DFT results

| crystal | space group | case | measured | functional | remark | result |
|---|---|---|---|---|---|---|
| CoAsS | Pca21 | (010) surface, 16.5 Å film | - | r²SCAN+rVV10 | - | conduction band minimum below the vacuum level 4.80 eV |
| RuCa2H6 | Fm-3m, no. 225 | - | - | r2SCAN meta-GGA | - | calculated band gap 2.83 eV |
| BaHfAs2 | R-3m | (11-20) surface, 10.0 Å film | - | HSE06 hybrid DFT | doubtful: it includes the strain energy of another functional's geometry | surface formation energy 0.83 J m-2 |
| AgAuMg2Ba | I4mm, no. 107 | Y_Ba, 1 in 5 | - | r2SCAN meta-GGA | - | substitutional energy 0.28 eV |
| RhZrAs | F-43m, no. 216 | Rh_i[0], 24-atom cell | - | DD-r²SCANH | doubtful | calculated maximum gap around the Fermi energy 0.325 eV; calculated gap between the highest occupied and lowest unoccupied levels 0.000 eV |
| ilmenite NiTiO3 | R-3 | - | ordered moment = 2.2 μB (trigonal, for Ni, 4.2 K) | DFT (PBEsol) | - | largest single-site spin moment (m_max) 1.486 Bohr magnetons |
| Nb8AsP7 | Amm2 | neutral Nb interstitial, 32-atom cell | - | DFT (PBEsol) | - | mean density of states in a window of roughly ±0.4 eV centred on E_F 0.361 states/eV per atom |
| HfLi2Br6 | P-31m, no. 162 | 2D form, 2 layers | - | HSE06+D3 | - | average nearest-neighbor distance 2.629 Å; height difference Δz between the highest and lowest atoms 9.490 Å; mean interlayer d-spacing 6.475 Å |
| Al3BP2As2 | Pmm2 | neutral P-on-B antisite, 72-atom cell, from the pure elements | - | DFT-LDA | doubtful: it includes the strain energy of another functional's geometry | formation energy E_f -0.28 eV |
| Ga6Ir4Y | - | film with its surfaces parallel to the (001) planes, about 9 Å thick (on the ordered crystal's own axes), with Ge for the outermost Ga | - | DFT (PBEsol) | - | average nearest-neighbor distance 2.501 Å; height difference Δz between the highest and lowest atoms 8.249 Å; distance from a substituent to the closest unsubstituted atom of the slab 2.546 Å |
| SnMg2GeN4 | Pmn21, no. 31 | Pb_Sn, 1 in 4 | - | PET-OMat-S (machine-learned potential) | - | substitutional energy 1.79 eV |
| Pt2RhGe4 | C2/m, no. 12 | (010) face, 8.4 Å film | - | vdW-DF2 | - | work function Φ 4.76 eV |
| ZnZr3P | Cmcm, no. 63 | - | - | HSE06 hybrid DFT | doubtful: it includes the strain energy of another functional's geometry | enthalpy of formation -0.73 eV atom⁻¹ |
| Na2CdSTe | P3m1 | (11-20) surface, 11.4 Å film | - | PET-OMat-S (machine-learned potential) | - | surface formation energy 0.31 J m-2 |
| PdNa2H6 | Fm-3m, no. 225 | (111) face, 16.7 Å film | - | r²SCAN+rVV10 | - | E_vac − E_VBM 5.92 eV |
| L12 Ru3Nb | - | Pt_Ru, 1 in 24 | - | HSE06 hybrid DFT | - | mean density of states in a window of roughly ±0.4 eV centred on E_F 0.802 states/eV per atom |